DFT results

## unimolecular decomposition of the free H2SO4 cation to H + HOSO3⁺, parent molecule: sulfuric acid
ωB97M-V//ωB97X-D3(BJ) results
remark: not checked against measurements
fragmentation energy at 0 K: 5.10 eV